First-principles data

Crystal  Space group  Case  Functional  Remark  Result  measured
trigonal ordered In$_{0.125}$Ga$_{0.875}$Se$_{0.875}$S$_{0.125}$  P3m1, #156  uniaxial strain ∥ [11$\bar{2}$0]: -1%  PBE+D3(BJ)  -  orientationally averaged effective hole mass (harmonic average) 0.241 m_e; strain energy E$_{s}$ 0.680 meV/atom; uniaxial stress (+ tensile, − compressive) -0.842 GPa  -
orthorhombic CuCsO$_{2}$  Cmcm, #63  -1.5% (001) biaxial strain  GGA-PBEsol  doubtful  orientationally averaged effective hole mass (harmonic average) 3.383 m_e  -
tetragonal ordered Hf$_{0.25}$Zr$_{0.75}$O$_{2}$  P$\bar{4}$m2, #115  +2.4% strain along [110], no Poisson relaxation  r²SCAN  doubtful  orientationally averaged effective hole mass (harmonic average) 1.441 m_e  -
monoclinic Al$_{2}$BiGaO$_{6}$  Pm, #6  -  RPBE  -  orientationally averaged effective hole mass (harmonic average) 2.610 m_e  -
WSe$_{2}$  -  2D sheet, fixed WS$_{2}$ cell  GGA-PBEsol  -  orientationally averaged effective hole mass (harmonic average) 0.515 m_e  -
trigonal ordered Cd$_{2}$Ge$_{0.5}$Si$_{0.5}$O$_{4}$  P3m1, #156  -  GGA-PBEsol  -  orientationally averaged effective hole mass (harmonic average) 1.379 m_e  -
tetragonal SnTiSr$_{2}$O$_{6}$  I4/m, #87  under biaxial strain of +2.4% in the (001) plane, other dimensions fixed  optB88-vdW  doubtful  orientationally averaged effective hole mass (harmonic average) 1.765 m_e  -
tetragonal Al$_{2}$MnTe$_{4}$  I$\bar{4}$2m, #121  shear strain of +1.8% between the [001] and [100] directions  GGA-PBEsol  -  orientationally averaged effective hole mass (harmonic average) 0.704 m_e; highest spin magnetic moment among all atomic sites 4.120 μ_B  -
mullite-type Al$_{4}$Bi$_{2}$O$_{9}$  -  under biaxial strain of +2% in the (001) plane, other dimensions fixed  GGA-PBE  doubtful  orientationally averaged effective hole mass (harmonic average) 2.350 m_e  -
Sb2Te3  Pnma  -1.2% uniaxial strain along [001]  optB88-vdW  doubtful  orientationally averaged effective hole mass (harmonic average) 0.739 m_e  unstrained Sb2Te3 (R-3m): hole mass = 0.34 m_e (300 K)
trigonal K$_{3}$Sb$_{2}$Cl$_{9}$  P321, #150  +3% (0001) biaxial strain  optB88-vdW  -  orientationally averaged effective hole mass (harmonic average) 0.833 m_e  -
TlAsF6  R-3  -  r²SCAN  doubtful  orientationally averaged effective hole mass (harmonic average) 3.213 m_e  -
La4S3Te3  R3m  -  PBE+D3(BJ)  -  orientationally averaged effective hole mass (harmonic average) 1.823 m_e; isotropic shear modulus μ (Hill approximation) 12.85 GPa; Hill-averaged Young's modulus 33.86 GPa; c$_{11}$ 65.02 GPa; c$_{12}$ 22.54 GPa  -
trigonal LuGdO$_{3}$  P3m1, #156  -  GGA-PBE  -  orientationally averaged effective hole mass (harmonic average) 0.899 m_e; isotropic shear modulus μ (Hill approximation) 35.61 GPa; Hill-averaged Young's modulus 98.56 GPa; c$_{11}$ 240.4 GPa; c$_{12}$ 144.3 GPa; c$_{13}$ 93.17 GPa  -
monoclinic GaScO$_{3}$  Cm, #8  -  GGA-PBE  doubtful  orientationally averaged effective hole mass (harmonic average) 2.307 m_e  -
thortveitite-type Mg2As2O7  C2/m  +2% uniaxial strain along [100]  r²SCAN  doubtful  orientationally averaged effective hole mass (harmonic average) 2.636 m_e  -
Pt$_{3}$SSe$_{5}$  -  2D sheet, fixed Sn$_{3}$SSe$_{5}$ cell  GGA-PBE  -  orientationally averaged effective hole mass (harmonic average) 0.828 m_e  -
monoclinic ordered Hf$_{0.5}$Ti$_{0.5}$O$_{2}$  Pc, #7  -  rSCAN  -  orientationally averaged effective hole mass (harmonic average) 1.293 m_e  -
tetragonal SnTiBa$_{2}$O$_{6}$  P4/mmm, #123  pressurized to 12 GPa  GGA-PBE  doubtful  orientationally averaged effective hole mass (harmonic average) 1.437 m_e  -
orthorhombic ordered Ba$_{0.5}$Sr$_{0.5}$ZrO$_{3}$  Cmcm, #63  -1.6% (001) biaxial strain  GGA-PBE  doubtful  orientationally averaged effective hole mass (harmonic average) 2.032 m_e  -
CdZnGe4O10  Amm2  -0.8% biaxial strain in the (001) plane  DFT-LDA  doubtful  orientationally averaged effective hole mass (harmonic average) 1.287 m_e  -
orthorhombic GaMg$_{2}$AgSe$_{4}$  Pmn2$_{1}$, #31  +2.4% (010) biaxial strain  GGA-PBEsol  -  orientationally averaged effective hole mass (harmonic average) 0.405 m_e; strain energy E$_{s}$ 6.441 meV/atom; mean in-plane stress (negative in compression) 1.740 GPa  -
rhombohedral ordered In$_{0.5}$Ga$_{0.5}$AlO$_{3}$  R3, #146  +1.2% (0001) biaxial strain  WC  -  orientationally averaged effective hole mass (harmonic average) 2.333 m_e  -
monoclinic ordered LiTa$_{0.5}$Nb$_{0.5}$O$_{3}$  C2, #5  +1% (100) biaxial strain  LAK  -  orientationally averaged effective hole mass (harmonic average) 1.492 m_e  -